Calculated properties

compound	symmetry	functional	enthalpy of formation [eV/atom]
Pd2CuGa	Cmcm	DFT-r2SCAN	-0.50